With r2SCAN, we obtain for a Ga atom (bonded to 4 O; 3.99 Å from the defect) at interstitial H (charge -1; as H on metal; nearest metals In at 1.8 Å, In at 2.0 Å, Ga at 3.1 Å, Ga at 3.5 Å and Ga at 3.7 Å) in non-crystalline In-Ga oxide of metal composition In:Ga = 1:1 (remark: such values missed their lab check; a learned potential made the glass; usually not the lowest form at this charge; the sign means little, as η is near 1) a C_Q(⁷¹Ga) of 10.4 MHz and an asymmetry parameter of the nuclear quadrupole interaction of 0.92. Calculations on Pt on Si's site with added H near the interface of SiO2 on Si0.75Ge0.25(001) strained to Si (3.4 Å into the Si0.75Ge0.25 from interface 1) with r2SCAN (remark: one site in one model; this method missed its lab check) yield a bond length Pt-H (q = -1) of 1.623 Å, a harmonic-approximation Pt-H stretch wavenumber ν̃ at q = -1 of 1933 cm^-1, a Pt-H stretch wavenumber with anharmonic correction, charge -1 of 1830 cm^-1, a harmonic Pt-D bond-stretching wavenumber, charge state q = -1 of 1371 cm^-1 and an anharmonic Pt-deuterium stretching vibrational frequency in the -1 charge state of 1319 cm^-1. With r2SCAN, we obtain for a Zn atom (bonded to 4 O; 2.31 Å from the defect) at an O vacancy (charge 0; the missing O was bonded to 1 In, 1 Ga and 1 Zn; nearest metals In at 2.3 Å, Zn at 2.3 Å, Ga at 2.6 Å, Ga at 2.6 Å and Zn at 3.2 Å) in In-Ga-Zn oxide (amorphous, 1:4:1 metal atomic ratio) (remark: such values missed their lab check; a learned potential made the glass; it may ionize in a larger cell; includes a lasting rearrangement of the glass; the sign means little, as η is near 1) a C_Q(⁶⁷Zn) of 15.7 MHz and an asymmetry parameter of the nuclear quadrupole interaction of 0.95. Calculations on P substituting for Al at the Σ5 (210)[001] symmetric tilt grain boundary in CsCl-type RuAl (0.84 solute atoms per nm²) with r2SCAN + Landauer transport (remark: this method missed its lab check on pure metals' clean boundaries; may not be converged) yield an excess specific resistance relative to the clean boundary of 0.18 fΩ m², an areal resistance of 1.99 fΩ m², a mean electron reflection probability of 72.7 % and a G/A (Landauer) of 0.3651 ×10¹⁵ S/m². With r2SCAN, we obtain for Pt on Si's site next to interstitial C in diamond cubic Si [Fd-3m] (net spin 0 μB at charge 0 and 1 μB at charge -1, in a metastable form at charge -1) (remark: the same atoms are lower as another defect; the spin is unsure) a mass-weighted displacement ΔQ between charge states 0 and -1 of 0.93 amu^½ Å and a maximum displacement of any atom between the q = 0 and q = -1 geometries of 0.05 Å. Calculations on chromium at an interstitial site in wurtzite beryllium monoxide with HSE06 (remark: a lower state may be missing; this method missed its lab check on levels) yield an emission linewidth at room temperature for hole capture by the +1 charge state of 0.94 eV. Calculations on the sublimation Cd2(C12H28NP2Se2)2(Me)2(s) → Cd2(C12H28NP2Se2)2(Me)2(g) (C12H28NP2Se2 has SMILES CC(C)P(=[Se])(N=P([Se-])(C(C)C)C(C)C)C(C)C) (molecular crystal, space group P-1, 1 formula unit per primitive cell) with PBE0-D4//rev-vdW-DF2 (remark: the same calculation in rev-vdW-DF2 missed its lab check on differences between like compounds) yield a static energy of sublimation ΔE_sub, phonons and molecular vibrations excluded of 209.7 kJ/mol, a molar sublimation enthalpy Δ_subH_m(298 K) of 206.7 kJ/mol and a D4 vdW part of the vibrationless sublimation energy of 230.5 kJ/mol. Calculations on atomic H adsorbed on Si-terminated IrSi(011) (axes b < a < c) precovered with 10.2 F per nm² (1.57 nm² cell) with rev-vdW-DF2 (remark: the surface itself rearranges; the layer rearranges into a lower form than its reference; an adsorbed state may be short-lived; the layer has a lower arrangement that the search missed; the search may have missed a lower arrangement of the layer; may include a further rebuilding of the surface) yield a sum of net atomic Bader charges over the adsorbate of -0.01 e, an adsorption-induced work function change of -0.03 eV and a maximum harmonic vibrational wavenumber of the adsorbate of 2159 cm^-1. With HSE06, we obtain for a germanium dopant on a silicon site complexed with a sulfur dopant on an oxygen site in quartz (silicon(IV) oxide) [P3₂21] (charge -1, spin 1/2, about C1 symmetry, nucleus: O with 2 Si at 1.61 Å, 3.42 Å from the atom with the most spin) (remark: a lower, rearranged state exists) an isotropic part of the ¹⁷O hyperfine tensor of -8.09 MHz, a ¹⁷O anisotropic HFCC A_aniso (A∥ = A_iso + 2A_aniso) of -0.84 MHz, a ¹⁷O quadrupolar coupling constant C_Q of -5.49 MHz, a nuclear quadrupole coupling asymmetry η of 0.19, a spin density integrated over the atom's Voronoi cell of 0.017 electrons and an integrated s spin density inside the atomic PAW sphere of 0.001 electrons. Calculations on osmium diffusion via vacancies in TaN (tantalum(III) nitride) [P-6m2] (on Ta's site, paired with a vacancy of Ta, rich limits set by the pure elements or spontaneous vacancies, ignoring other compounds) with RPBE on r2SCAN geometries (remark: the same calculation in r2SCAN missed its lab check; diffusion in real samples may be far faster) yield an E_a for diffusion, equilibrium c_v, Ta-rich of 5.43 eV and an E_a for diffusion, equilibrium c_v, N-rich of 3.54 eV. With r2SCAN+rVV10, we obtain for initially bare GaN(10-10), after replacing 4.1 N per nm² by 3 Br each (0.99 nm² cell) (remark: a rebuilt layer, which a real surface needn't reach) a valence-band maximum (VBM) of the upper half-slab on the absolute vacuum scale of -6.82 eV and a vacuum-referenced CBM projected on the upper half of the slab of -4.20 eV. Calculations on an O atom (bonded to 2 In and 1 Ga; 3.10 Å from the defect) at an O vacancy holding two H (charge 0; as two H on metals; the missing O was bonded to 2 In and 1 Ga; nearest metals Ga at 1.8 Å, In at 2.1 Å, In at 2.5 Å, Ga at 3.0 Å and Zn at 3.0 Å) in In-Ga-Zn oxide (amorphous, 2:3:1 metal atomic ratio) with r2SCAN (remark: not checked against measurements; a learned potential made the glass; with the core hole its sign may differ) yield an initial-state contribution to the O 1s binding energy shift from the average over O atoms in the defect-free film of 0.11 eV and an initial-state chemical shift of the O 1s XPS binding energy from the same atom's defect-free value of 0.36 eV. With r2SCAN+rVV10//rev-vdW-DF2, we obtain for SiHI₂* on Si-terminated tetragonal MoSi₂(112) with I* preadsorbed at 5.6 nm⁻² (1.24 nm² cell) (remark: the same calculation in rev-vdW-DF2 missed its lab check on clean surfaces; the surface itself rearranges; the layer rearranges into a higher form than its reference, and a lower one may exist; an adsorbed state may be short-lived; the search may have missed a lower arrangement of the layer) a weakening of adsorption relative to the clean surface (positive if weaker) of 1.23 eV. Calculations on a fluorine dopant on an oxygen site complexed with antisite silicon on the hafnium sublattice in zircon-type hafnium(IV) silicate (in its lowest form at each charge) with DD-r2SCAN (remark: not checked against measurements) yield a lowest diagonal component of the elastic dipole tensor in its principal axes, for charge state +1 and a Fermi level at the valence band edge (positive if it swells the crystal) of -22.6 eV, a middle of the three eigenvalues of the elastic dipole P, charge state q = +1, Fermi level pinned at the VBM, P > 0 for expansion of -8.8 eV and a largest eigenvalue of the defect force-dipole tensor at charge +1, with the Fermi level at the valence band edge (positive when the defect expands the lattice) of 7.3 eV. Calculations on a C atom (in C6H17HfN3; bonded to 3 H and N; 3.3 Å above the adsorbate-free surface's top heavy atom; one of 2 alike) of reacted Hf(NMe2)4 (split into C6H17HfN3 (on N and Si), H (on N) and C2H6N (on Si)) on bare (10-10) face of beta-Si₃N₄ (coverage 0.76 per nm²) with PBEsol ΔSCF on r2SCAN+rVV10 geometries (remark: not checked against measurements; other products may be lower) yield a core-level shift of C 1s, referenced to C bonded to 3 H and N in isolated Hf(NMe2)4, mean of 8 such atoms of 0.62 eV. Calculations on an O atom (bonded to 4 In; 3.53 Å from the defect) at interstitial H (charge +1; as a hydroxyl; nearest metals Zn at 2.5 Å, In at 2.8 Å, In at 2.9 Å, In at 2.9 Å and In at 3.0 Å) in amorphous In-Ga-Zn oxide (In:Ga:Zn = 10:1:1) with r2SCAN (remark: not checked against measurements; a learned potential made the glass; without the cell's charged background, about 0.2 eV higher per unit of positive charge; with the core hole its sign may differ) yield an initial-state contribution to the O 1s binding energy shift from the average over O atoms in the defect-free film of 0.14 eV and an initial-state chemical shift of the O 1s XPS binding energy from the same atom's defect-free value of 0.19 eV. Calculations on CH₃CCHC(CH₃)O_ads → CH₃CCHCCH₃_ads + O_ads on aluminum-terminated NiAl(100) with rev-vdW-DF2 (remark: this method missed its lab check; a lower path, on which other bonds change too, may exist) yield an activation energy from the adsorbed reactant of 0.45 eV. Calculations on interstitially incorporated C close to where the SiO₂ film meets the 4H-SiC(1-100) substrate (1.0 Å into the amorphous SiO2 from interface 2, bonded to 1 C + 3 Si at charge +2, bonded to 1 C + 2 Si at charge -2) with r2SCAN (remark: one site in one model; one charge is only metastable; includes a wider rearrangement of the stack; the defect moves or rebonds away from this site; not converged with the cell's size; the same calculation in HSE06 missed its lab check) yield an E(+1/0) − E_V in terms of the 4H-SiC valence band edge of -0.31 eV and an E(0/-1) − E_V in terms of the 4H-SiC valence band edge of 3.47 eV. Calculations on a C atom (bonded to 2 H, C and S) of intact adsorbed EtSH on bare Pd(111) (coverage 0.95 per nm²) with r2SCAN ΔSCF on r2SCAN+rVV10 geometries (remark: not checked against measurements) yield a core-level C 1s binding-energy shift (relative to C bonded to 2 H, C and S in gaseous EtSH, after adding the adsorbate-free surface's work function) of -1.28 eV, an initial-state part of the C 1s shift (relative to C bonded to 2 H, C and S in gaseous EtSH, after adding the adsorbate-free surface's work function) of 1.52 eV and a final-state (screening) part of the C 1s shift (relative to C bonded to 2 H, C and S in gaseous EtSH, after adding the adsorbate-free surface's work function) of -2.80 eV. Calculations on a lanthanum dopant on a hafnium site complexed with copper at an interstitial site in monoclinic hafnium(IV) oxide [P2₁/c] (charge 0) with r2SCAN yield a Bader partial charge q on one oxygen atom lying 5.7 Å from the defect center of -1.29 e. Calculations on Mg on Ti's site next to Mg on Ti's site in rutile TiO2 [P42/mnm] (charge -1, spin 1/2, about C1 symmetry, nucleus: O with 1 O at 1.32 Å, 1 Mg at 2.07 Å and 1 Ti at 2.16 Å, with the most spin) with HSE06 (remark: this charge is never the stable one) yield an isotropic part of the ¹⁷O hyperfine tensor of -44.6 MHz, a ¹⁷O anisotropic HFCC A_aniso (A∥ = A_iso + 2A_aniso) of -83.5 MHz, a spin density integrated over the atom's Voronoi cell of 0.476 electrons, an integrated s spin density inside the atomic PAW sphere of 0.008 electrons and an atomic p spin population ρ_p (PAW sphere) of 0.395 electrons. Calculations on a free-standing (0001) nanofilm (thickness 0.45 nm) of Re (rhenium) [P6₃/mmc] (2 atomic layers, 300 K, current along [1-100]) with r2SCAN (remark: not checked against measurements) yield a ballistic conductance divided by width (G_b/W) of 8.51 G₀/nm, an area-specific ballistic conductance G_bal/A of 1.48 ×10¹⁵ S/m², a specific ballistic conductance (G/A) divided by its bulk value of 1.33 and a bulk-normalized conductivity (CRTA, same τ as bulk) of 1.22. With transition-state theory with Eckart tunneling on ωB97M-V//ωB97X-D3(BJ), we obtain for the gas-phase reaction of Co(CH₂CHCH₂)(CO)₂ with HI giving the oxidative-addition product CoH(CH₂CHCH₂)I(CO)₂ (remark: this method missed its lab check on rates; overstated, as the saddle lies below the reactants; may be far slower at low pressure) a log10 k at 100 °C (high-pressure limit, k in cm³ molecule⁻¹ s⁻¹) of -13.4, a log10 k at 200 °C (high-pressure limit, k in cm³ molecule⁻¹ s⁻¹) of -13.5, a log10 k at 300 °C (high-pressure limit, k in cm³ molecule⁻¹ s⁻¹) of -13.5 and a log10 k at 400 °C (high-pressure limit, k in cm³ molecule⁻¹ s⁻¹) of -13.5. Calculations on a monovacancy complexed with hydrogen at an interstitial site in C (carbon) [Fd-3m] (net spin 2 μB at charge -1 and 1 μB at charge -2) with DD-r2SCAN (remark: such values missed their lab check) yield an E(q = -1, R_eq of q = -2) − E(q = -1, R_eq of q = -1) of 0.14 eV, a S (q = -1, from the q = -2 geometry) of 1.5, an effective vibrational energy ħΩ of the charge -1 state along the -1/-2 configuration coordinate of 89 meV, an E(q = -2, R_eq of q = -1) − E(q = -2, R_eq of q = -2) of 0.13 eV, a S (q = -2, from the q = -1 geometry) of 1.5 and an effective vibrational energy ħΩ of the charge -2 state along the -1/-2 configuration coordinate of 89 meV.